[DFT (r2SCAN)] amorphous InGaZnO4 (cooled at 3 K/ps), O atom (bonded to 2 In, 1 Ga and 1 Zn; 2.74 Å from the defect) at an O vacancy holding one H (charge -1; as H on metal; the missing O was bonded to 1 In, 1 Ga and 1 Zn; nearest metals Ga at 1.6 Å, In at 1.9 Å, Zn at 1.9 Å, Ga at 3.2 Å and In at 3.5 Å) (remark: such values missed their lab check; a learned potential made the glass; metals trap two of the electrons, and in HSE06 such forms are almost never as stable as charge +1; includes a lasting rearrangement of the glass): ¹⁷O quadrupole coupling C_Q (eQV_zz/h) = 2.31 MHz, ηQ = 0.41
[LAK on r2SCAN geometries] a-InZnO (In:Zn = 2:1), O atom (bonded to 3 In; 3.04 Å from the defect) at an O vacancy (charge 0; the missing O was bonded to 3 In; nearest metals In at 1.7 Å, In at 2.1 Å, In at 3.4 Å, In at 3.6 Å and In at 3.8 Å) (remark: such values missed their lab check; a learned potential made the glass; it may ionize in a larger cell): ¹⁷O quadrupole coupling C_Q (eQV_zz/h) = 5.02 MHz
[LAK on r2SCAN geometries] a-GaZnO (Ga:Zn = 1:1), O atom (bonded to 1 Ga and 3 Zn; 3.68 Å from the defect) at an O vacancy (charge +2; the missing O was bonded to 2 Ga and 2 Zn; nearest metals Ga at 1.8 Å, Ga at 2.0 Å, Zn at 2.1 Å, Zn at 2.6 Å and Zn at 3.4 Å) (remark: such values missed their lab check; a learned potential made the glass): ¹⁷O quadrupole coupling C_Q (eQV_zz/h) = -3.06 MHz
[HSE06 on r2SCAN geometries] a-GaZnO (Ga:Zn = 5:1), O atom (bonded to 3 Ga; 2.98 Å from the defect) at interstitial H (charge -1; as H on metal; nearest metals Ga at 1.6 Å, Ga at 2.6 Å, Ga at 2.7 Å, Ga at 2.8 Å and Zn at 2.9 Å) (remark: such values missed their lab check; a learned potential made the glass; usually not the lowest form at this charge): ¹⁷O quadrupole coupling C_Q (eQV_zz/h) = 5.90 MHz
[HSE06 on r2SCAN geometries] a-InZnO (In:Zn = 5:1), O atom (bonded to 1 In and 3 Zn; 3.29 Å from the defect) at an O vacancy (charge +2; the missing O was bonded to 2 In and 1 Zn; nearest metals Zn at 2.1 Å, In at 2.5 Å, In at 2.5 Å, Zn at 2.6 Å and In at 3.4 Å) (remark: such values missed their lab check; a learned potential made the glass): ¹⁷O quadrupole coupling C_Q (eQV_zz/h) = 1.18 MHz
[LAK on r2SCAN geometries] amorphous 3:2:1 indium-gallium-zinc oxide, O atom (bonded to 3 In and 1 Ga; 2.95 Å from the defect) at an O vacancy holding one H (charge -1; as H on metal; the missing O was bonded to 2 In and 1 Ga; nearest metals Ga at 1.7 Å, In at 1.8 Å, In at 2.2 Å, Ga at 3.1 Å and Ga at 3.4 Å) (remark: such values missed their lab check; a learned potential made the glass; it may ionize in a larger cell; metals trap two of the electrons, and in HSE06 such forms are almost never as stable as charge +1): ¹⁷O quadrupole coupling C_Q (eQV_zz/h) = 3.22 MHz
[HSE06 on r2SCAN geometries] amorphous 2:3:1 indium-gallium-zinc oxide, O atom (bonded to 2 Ga and 1 Zn; to 2 Ga and 2 Zn without the defect; 2.23 Å from the defect) at an O vacancy (charge +2; the missing O was bonded to 1 In and 2 Ga; nearest metals Ga at 2.4 Å, In at 2.5 Å, Ga at 3.4 Å, In at 3.4 Å and Ga at 3.4 Å) (remark: such values missed their lab check; a learned potential made the glass; includes a lasting rearrangement of the glass; the sign means little, as η is near 1): ¹⁷O quadrupole coupling C_Q (eQV_zz/h) = 4.99 MHz
[DFT (r2SCAN)] amorphous 2:1:3 indium-gallium-zinc oxide, O atom (bonded to 2 In, 1 Ga and 1 Zn; 2.77 Å from the defect) at an O vacancy (charge 0; the missing O was bonded to 2 In and 1 Zn; nearest metals Zn at 1.3 Å, In at 2.1 Å, In at 2.2 Å, Ga at 2.9 Å and Ga at 3.0 Å) (remark: such values missed their lab check; a learned potential made the glass; the sign means little, as η is near 1): ¹⁷O quadrupole coupling C_Q (eQV_zz/h) = 3.35 MHz, ηQ = 0.93
[DFT (r2SCAN)] a-InZnO (In:Zn = 1:2), O atom (bonded to 2 In and 2 Zn; 3.64 Å from the defect) at interstitial H (charge -1; as H on metal; nearest metals Zn at 1.6 Å, Zn at 1.7 Å, In at 2.8 Å, Zn at 2.8 Å and Zn at 3.3 Å) (remark: such values missed their lab check; a learned potential made the glass; usually not the lowest form at this charge): ¹⁷O quadrupole coupling C_Q (eQV_zz/h) = -1.74 MHz, ηQ = 0.28
[LAK on r2SCAN geometries] a-GaZnO (Ga:Zn = 1:2), O atom (bonded to 4 Zn; 2.61 Å from the defect) at an O vacancy holding two H (charge +2; as one H on metal and a hydroxyl; the missing O was bonded to 4 Zn; nearest metals Zn at 1.8 Å, Zn at 1.9 Å, Zn at 2.1 Å, Zn at 2.4 Å and Zn at 3.4 Å) (remark: such values missed their lab check; a learned potential made the glass): ¹⁷O quadrupole coupling C_Q (eQV_zz/h) = -2.97 MHz
[r2SCAN with semicore states] a-GaZnO (Ga:Zn = 2:1), O atom (bonded to 3 Ga at 1.78 to 1.96 Å), no defects, quench #8 (remark: such values missed their lab check; a learned potential made the glass): ¹⁷O quadrupole coupling C_Q (eQV_zz/h) = 4.91 MHz
[LAK on r2SCAN geometries] a-InGaO (In:Ga = 1:2), O atom (bonded to 1 In and 2 Ga; 2.79 Å from the defect) at an O vacancy (charge 0; the missing O was bonded to 3 Ga; nearest metals Ga at 1.6 Å, Ga at 2.0 Å, Ga at 2.1 Å, In at 3.3 Å and Ga at 3.4 Å) (remark: such values missed their lab check; a learned potential made the glass; includes a lasting rearrangement of the glass): ¹⁷O quadrupole coupling C_Q (eQV_zz/h) = -2.20 MHz
[LAK on r2SCAN geometries] amorphous In-Zn oxide (In:Zn = 1:3), O atom (bonded to 1 In and 3 Zn at 1.92 to 2.43 Å), defect-free, quenched sample 6 (remark: such values missed their lab check; a learned potential made the glass): ¹⁷O quadrupole coupling C_Q (eQV_zz/h) = 3.10 MHz
[HSE06 on r2SCAN geometries] Ga₂O₃ in the amorphous phase, O atom (neighbours Ga at 1.83 Å (which has 4 O), Ga at 1.85 Å (4 O); 3.94 Å from the defect) at an O vacancy holding one H (charge -1; as H on metal; the missing O was bonded to 3 Ga; nearest metals Ga at 1.4 Å, Ga at 1.7 Å, Ga at 2.1 Å, Ga at 3.1 Å and Ga at 3.5 Å) (remark: such values missed their lab check; a learned potential made the glass; metals trap two of the electrons): ¹⁷O quadrupole coupling C_Q (eQV_zz/h) = 4.72 MHz, ηQ = 0.61
[LAK on r2SCAN geometries] a-GaZnO (Ga:Zn = 1:5), O atom (bonded to 4 Zn; 3.50 Å from the defect) at an O vacancy (charge +2; the missing O was bonded to 4 Zn; nearest metals Zn at 2.1 Å, Zn at 2.6 Å, Zn at 2.7 Å, Zn at 2.8 Å and Zn at 3.4 Å) (remark: such values missed their lab check; a learned potential made the glass): ¹⁷O quadrupole coupling C_Q (eQV_zz/h) = -2.97 MHz
[HSE06 on r2SCAN geometries] amorphous 4:2:3 indium-gallium-zinc oxide, O atom (bonded to 2 Ga and 1 Zn; to 2 Ga and 2 Zn without the defect; 2.44 Å from the defect) at an O vacancy with one H 3.7 Å away (charge -1; as H on metal; the missing O was bonded to 1 In, 1 Ga and 2 Zn; the metals nearest to the vacant site are Zn at 1.6 Å, In at 2.0 Å, In at 2.2 Å, Zn at 2.3 Å and Ga at 3.0 Å) (remark: such values missed their lab check; a learned potential made the glass; it may ionize in a larger cell; metals trap two of the electrons, and in HSE06 such forms are almost never as stable as charge +1): ¹⁷O quadrupole coupling C_Q (eQV_zz/h) = 4.94 MHz